Relaxed structures from a DFT study of the gas-phase insertion Al(CH3)2Cl + GeH2 → Al(GeH2CH3)(CH3)Cl

They can include metastable forms and fragments. Learned potentials proposed many of the starting structures.

A free molecule (1 Al, 2 C, 1 Cl, 1 Ge and 8 H atoms, singlet), relaxed in ωB97X-D3(BJ):
13
pbc="F F F"
Al 0.109 -1.141 -0.222
C 0.106 -2.247 -1.815
H -0.731 -2.966 -1.782
H 1.032 -2.845 -1.871
H 0.019 -1.663 -2.744
C -0.125 1.898 1.819
H 0.781 1.568 2.349
H -0.996 1.466 2.333
H -0.189 2.994 1.876
Ge -0.072 1.297 -0.043
H 1.12 1.977 -0.755
H -1.336 1.807 -0.773
Cl 0.283 -2.144 1.63

The reactants' complex (1 Al, 2 C, 1 Cl, 1 Ge and 8 H atoms, singlet), relaxed in ωB97X-D3(BJ):
13
pbc="F F F"
Al -0.082 -0.166 0.096
C 0.912 -0.856 1.619
H 0.233 -1.117 2.448
H 1.641 -0.124 2.004
H 1.468 -1.772 1.355
C -1.548 -1.037 -0.842
H -2.36 -1.304 -0.144
H -1.216 -1.972 -1.326
H -1.98 -0.392 -1.624
Cl -0.654 2.086 0.501
Ge 1.016 1.656 -1.14
H 2.149 2.564 -0.612
H 0.421 2.435 -2.334
